PET-OMat-S (machine-learned potential) gives a neutral Se vacancy defect in CuAl2Se4 (copper aluminum selenide) (space group P-42m) (28 atoms per supercell, pure elements as reference) a defect formation energy of 1.47 eV. DFT (PBEsol) predicts that a neutral Sn antisite on the Pb site (site 2 of 4) in Pb2SnS2Te (space group P3m1) (36 atoms per supercell, pure elements as reference) has a defect formation energy of 0.13 eV. optB88-vdW gives a neutral H interstitial in Ti2Nb8Ge3Si3 (space group P1) (32-atom cell, from the pure elements) (remark: doubtful: it includes the strain energy of another functional's geometry) a defect formation energy of -0.20 eV. r2SCAN meta-GGA gives a neutral Cd vacancy defect (site 3 of 4) in ordered Cd0.8Zn0.2S0.8Se0.2 (space group Cm) (30 atoms per supercell, pure elements as reference) (remark: doubtful) a defect formation energy of 4.41 eV. r2SCAN+rVV10 predicts that neutral interstitial H in HCrO2 (space group Cc) (32 atoms per supercell, pure elements as reference) (remark: doubtful: the cell isn't fully relaxed) has a defect formation energy of 2.34 eV. HSE06 hybrid DFT predicts that a neutral Ga vacancy (site 2 of 3) in Ca5Ga3 (space group Fmmm) (32-atom cell, Ga-rich) (remark: doubtful: it includes the strain energy of another functional's geometry) has a defect formation energy of 1.19 eV. MACE-MPA-0 (machine-learned potential) predicts that a neutral Hf interstitial in BaHf4S8 (space group R-3m) (26-atom cell, from the pure elements) has a defect formation energy of 1.52 eV. HSE06 hybrid DFT gives a neutral P vacancy defect (site 2 of 4) in In2GaP2As (space group Pm) (24 atoms per supercell, pure elements as reference) (remark: doubtful: it includes the strain energy of another functional's geometry) a defect formation energy of 2.90 eV. r2SCAN+D3(BJ) gives a neutral Cd vacancy defect (site 1 of 3) in ordered Mg0.4Cd0.6Se0.4Te0.6 (space group Imm2) (30 atoms per supercell, pure elements as reference) (remark: doubtful: it includes the strain energy of another functional's geometry) a defect formation energy of 3.54 eV. PET-OMat-S (machine-learned potential) predicts that a neutral Co antisite on the B site (site 2 of 2) in MgScCo4B4 (magnesium scandium cobalt boride) (space group P4/mmm) (40 atoms per supercell, pure elements as reference) has a defect formation energy of 2.14 eV. r2SCAN meta-GGA predicts that a neutral Sc vacancy defect (8-fold site) in Sc4BiSe2 (scandium bismuth selenide) (space group P21/m) (28 atoms per supercell, pure elements as reference) has a defect formation energy of 1.39 eV. r2SCAN meta-GGA predicts that a neutral Ir interstitial in La2Ir4AsP3 (space group P-4m2) (30-atom cell, from the pure elements) (remark: doubtful: the cell, or its vacuum, may be too small for this result) has a defect formation energy of 2.69 eV. r2SCAN meta-GGA gives a neutral Y vacancy defect in Y-Pd-Cu-Ga compound Y2PdCu3Ga4 (space group P-4m2) (30 atoms per supercell, pure elements as reference) a defect formation energy of 4.11 eV. vdW-DF3-opt1 gives a neutral Ca vacancy in CaMgP (space group I4/mmm) (30-atom cell, from the pure elements) (remark: doubtful: it includes the strain energy of another functional's geometry) a defect formation energy of 2.79 eV. r2SCAN meta-GGA gives a neutral Sc vacancy defect in YScSb2 (yttrium scandium antimonide) (space group P-3m1) (36 atoms per supercell, pure elements as reference) a defect formation energy of 4.47 eV. r2SCAN meta-GGA predicts that a neutral Ag antisite on the Zn site in Ag2ZnCl4 (silver zinc chloride) (space group I-4) (35 atoms per supercell, pure elements as reference) has a defect formation energy of 3.02 eV. HSE06 hybrid DFT gives neutral N in an interstitial position in EuAgP (europium silver phosphide) (space group P63/mmc) (24 atoms per supercell, pure elements as reference) (remark: doubtful: it includes the strain energy of another functional's geometry) a defect formation energy of 1.45 eV. DFT (PBEsol) gives a neutral Hg vacancy defect (site 1 of 2) in Cd2HgSeTe2 (space group P3m1) (36 atoms per supercell, pure elements as reference) a defect formation energy of 1.63 eV. DFT (PBEsol) predicts that a neutral Cu-on-Ga antisite in CuHg2GaSe4 (space group I-42m) (32-atom cell, from the pure elements) has a defect formation energy of 1.43 eV. PET-MAD-S 1.6 (machine-learned potential) predicts that a neutral Ga vacancy defect (site 1 of 4) in ordered Ga0.7Al0.3 (space group P-1) (Ga-rich environment, 30 atoms per supercell) has a defect formation energy of -0.16 eV. PET-OMat-S (machine-learned potential) gives a neutral N interstitial in HfTiN2 (space group P63/mmc) (32-atom cell, from the pure elements) a defect formation energy of 3.42 eV. HSE06 hybrid DFT predicts that a neutral Ca vacancy defect in Ca-Ti-Nb-Ir compound CaTiNbIr2 (space group I-4m2) (25 atoms per supercell, pure elements as reference) (remark: doubtful: it includes the strain energy of another functional's geometry) has a defect formation energy of 3.78 eV. r2SCAN+SOC predicts that a neutral Ga vacancy defect in La-Ir-Ga compound LaIr2Ga2 (space group I4/mmm) (25 atoms per supercell, pure elements as reference) (remark: doubtful: it includes the strain energy of another functional's geometry) has a defect formation energy of 2.98 eV. DFT (PBEsol) predicts that a neutral Ti vacancy defect (6-fold site) in Ti3Nb2Al2C3 (titanium niobium aluminum carbide) (space group R-3m) (40 atoms per supercell, pure elements as reference) has a defect formation energy of 7.03 eV.